Calculated properties

When the conversion of [CrO3(OH)]⁻ to [CrO3Cl]⁻ in water that consumes one Cl⁻ and one H⁺ and releases one H2O is calculated with PBE0-D3(BJ)/SMD//B3LYP-D4 with no outer waters and a literature proton hydration energy (remark: not checked against measurements, and ωB97M-V/SMD's mean absolute error on binding constants is 8.1 log units), the log K at 25 °C is 9.7.

We ran r2SCAN-D4/SMD//B3LYP-D4 with no outer waters on the aqueous equilibrium [WO3(OH)]⁻ + C6H6O2 ⇌ [WO2(C6H4O2)(OH)(H2O)]⁻ (ligand, in any protonation state: catecholate) (remark: not checked against measurements, and ωB97M-V/SMD's mean absolute error on binding constants is 8.1 log units) and found that its log K at 25 °C is 5.1.

When the aqueous equilibrium [AsO2(OH)2]⁻ + H3PO4 ⇌ [As(HPO4)(OH)4]⁻ (ligand, in any protonation state: phosphate) is calculated with PBE0-D3(BJ)/SMD//B3LYP-D4 with 12 explicit outer waters (remark: not checked against measurements, and ωB97M-V/SMD's mean absolute error on binding constants is 1.8 log units), the log K at 25 °C is -8.7.

We ran r2SCAN-D4/SMD//B3LYP-D4 with no outer waters on the complexation reaction [Si(OH)4] + C2H5NO2 ⇌ [Si(C2H4NO2)(OH)3] + H2O in aqueous medium (ligand, in any protonation state: acetohydroxamate) (remark: not checked against measurements, and ωB97M-V/SMD's mean absolute error on binding constants is 8.1 log units) and found that its log K at 25 °C is -1.8.

We ran LC-ωPBE-D3(BJ)/SMD//B3LYP-D4 with no outer waters on the aqueous equilibrium [MoO2(OH)2(H2O)] + C7H6O3 ⇌ [MoO2(C7H5O3)(OH)(H2O)] + H2O (ligand, in any protonation state: salicylate) (remark: not checked against measurements, and ωB97M-V/SMD's mean absolute error on binding constants is 8.1 log units) and found that its log K at 25 °C is 0.7.

We ran r2SCAN-D4/SMD//B3LYP-D4 with 12 explicit outer waters on [NbOF4(H2O)]⁻ + HF = [NbF5(OH)]⁻ + H2O (aqueous) (remark: not checked against measurements, and ωB97M-V/SMD's mean absolute error on binding constants is 1.8 log units) and found that its log K at 25 °C is -0.8.

When the reaction [TaO(OH)3(H2O)2] + NCS⁻ + H⁺ ⇌ [Ta(NCS)(OH)4(H2O)] + H2O in aqueous solution (ligand, in any protonation state: thiocyanate) is calculated with ωB97M-V/C-PCM//B3LYP-D4 with no outer waters and a literature proton hydration energy (remark: not checked against measurements, and ωB97M-V/SMD's mean absolute error on binding constants is 8.1 log units), the log K at 25 °C is 6.7.

We ran r2SCAN-D4/SMD//B3LYP-D4 with 12 explicit outer waters on the complexation reaction [Si(OH)4] + C2H4O3 ⇌ [Si(C2H2O3)(OH)2(H2O)] + H2O in aqueous medium (ligand, in any protonation state: glycolate) (remark: not checked against measurements, and ωB97M-V/SMD's mean absolute error on binding constants is 1.8 log units) and found that its log K at 25 °C is -0.4.

When [MoO2(OH)2(H2O)](aq) + H4SiO4 ⇌ [MoO2(H3SiO4)(OH)(H2O)2](aq) (ligand, in any protonation state: silicate) is calculated with PBE0-D3(BJ)/SMD//B3LYP-D4 with 12 explicit outer waters (remark: not checked against measurements, and ωB97M-V/SMD's mean absolute error on binding constants is 1.8 log units), the log K at 25 °C is 1.4.

When the aqueous ligand exchange reaction [WO2F3(OH)]²⁻ + HF → [WO2F4]²⁻ + H2O is calculated with ωB97M-V/C-PCM//B3LYP-D4 with no outer waters (remark: not checked against measurements, and ωB97M-V/SMD's mean absolute error on binding constants is 8.1 log units), the log K at 25 °C is 8.4.

When [NbO(OH)4(H2O)]⁻ + HF = [NbOF(OH)3(H2O)]⁻ + H2O (aqueous) is calculated with DLPNO-CCSD(T)/CBS//B3LYP-D4 plus ωB97M-V/SMD solvation with no outer waters (remark: not checked against measurements, and ωB97M-V/SMD's mean absolute error on binding constants is 8.1 log units), the log K at 25 °C is 11.2.

We ran r2SCAN-D4/SMD//B3LYP-D4 with 12 explicit outer waters on the aqueous ligand exchange reaction [TiO(OH)4]²⁻ + H3PO4 → [Ti(PO4)(OH)3(H2O)]²⁻ + H2O (ligand, in any protonation state: phosphate) (remark: not checked against measurements, and ωB97M-V/SMD's mean absolute error on binding constants is 1.8 log units) and found that its log K at 25 °C is 10.3.

When [NbO(OH)4(H2O)]⁻ + H2O2 = [NbO(O2)(OH)2(H2O)2]⁻ + H2O (aqueous) (ligand, in any protonation state: peroxide) is calculated with DLPNO-CCSD(T)/CBS//B3LYP-D4 plus ωB97M-V/SMD solvation with no outer waters (remark: not checked against measurements, and ωB97M-V/SMD's mean absolute error on binding constants is 8.1 log units), the log K at 25 °C is 8.7.

We ran LC-ωPBE-D3(BJ)/SMD//B3LYP-D4 with no outer waters on [Zr(OH)2(H2O)6]²⁺(aq) + H4SiO4(aq) ⇌ [Zr(H3SiO4)(OH)(H2O)6]²⁺(aq) + H2O (ligand, in any protonation state: silicate) (remark: not checked against measurements, and ωB97M-V/SMD's mean absolute error on binding constants is 8.1 log units) and found that its log K at 25 °C is 2.8.

When the aqueous ligand exchange reaction [WO2(HPO4)(OH)2(H2O)]²⁻ + H3PO4 → [WO2(HPO4)(H2PO4)(OH)(H2O)]²⁻ + H2O (ligand, in any protonation state: phosphate) is calculated with ωB97M-V/SMD//B3LYP-D4 with 12 explicit outer waters plus a DLPNO-CCSD(T) correction found without them (remark: not checked against measurements, and ωB97M-V/SMD's mean absolute error on binding constants is 1.8 log units), the log K at 25 °C is 3.7.

When [MoO3(OH)]⁻ + C2H4O2 = [MoO3(C2H3O2)]⁻ + H2O (aqueous) (ligand, in any protonation state: acetate) is calculated with r2SCAN-D4/SMD//B3LYP-D4 with no outer waters (remark: not checked against measurements, and ωB97M-V/SMD's mean absolute error on binding constants is 8.1 log units), the log K at 25 °C is -1.9.